{"formula": "CoPtAl2", "sg": "Pmc21, No. 26", "xc": "r²SCAN", "V/N [Å3/atom]": 13.5}
{"formula": "Ra4SbP3H4", "sg": "R3m", "xc": "r²SCAN", "V/N [Å3/atom]": 28.9}
{"formula": "KNaO", "sg": "P4/nmm, No. 129", "xc": "HSE", "V/N [Å3/atom]": 16.5}
{"formula": "CoSbTe", "sg": "P213", "xc": "LDA+U", "V/N [Å3/atom]": 19.1}
{"formula": "Cs2CdZrO4", "sg": "I-4", "xc": "r²SCAN", "V/N [Å3/atom]": 21.8}
{"formula": "SrMg2H6", "sg": "P-31m, No. 162", "case": "-0.75% (11-20) biaxial strain", "xc": "HISS", "V/N [Å3/atom]": 12.8}
{"formula": "FeGe2", "sg": "I4/mcm, No. 140", "case": "-2.4% [001] uniaxial strain", "xc": "GGA-PBEsol", "V/N [Å3/atom]": 13.5}
{"formula": "Al2B3N5", "sg": "R3m, No. 160", "case": "-2.25% (0001) biaxial strain", "xc": "r2SCAN+D3(BJ)", "V/N [Å3/atom]": 7.3}
{"formula": "SnSi3", "sg": "Pmma, No. 51", "case": "-3% [001] uniaxial strain", "xc": "GGA-PBEsol", "V/N [Å3/atom]": 22.9}
{"formula": "MnIrCoGe", "sg": "F-43m", "case": "at 12 GPa", "xc": "HISS", "V/N [Å3/atom]": 12.5}
{"formula": "Mg4NbBiN6", "sg": "Cm, No. 8", "xc": "GGA-PBEsol", "V/N [Å3/atom]": 13.8}
{"formula": "Na2AcYS4", "sg": "P2/m, No. 10", "xc": "r²SCAN", "V/N [Å3/atom]": 25.1}
{"formula": "Ti3MoAl2", "sg": "P-3m1, No. 164", "xc": "EAM (force field)", "V/N [Å3/atom]": 17.7}
{"formula": "AgSn5", "sg": "Cmmm, No. 65", "xc": "HSE", "remark": "doubtful: it relaxed to a cell whose proportions differ from the given one's by over 8%", "V/N [Å3/atom]": 25.6}
{"formula": "YLiSTe", "sg": "R-3m", "xc": "BEEF-vdW", "V/N [Å3/atom]": 25.4}
{"formula": "VZrTa2Ge2", "sg": "I4mm, No. 107", "xc": "PET-MAD-S 1.6 (machine-learned potential)", "V/N [Å3/atom]": 17.4}